Simulation summary

According to r2SCAN meta-GGA, BaSn₂Te₃ (No. 164) (uniaxial strain ∥ [0001]: +2.4%) has a theoretical smallest direct gap of 0.863 eV.
At the PET-OMat-S (machine-learned potential) level, Al₄NiPt₂ (No. 166) shows an enthalpy of formation of -0.90 eV per atom.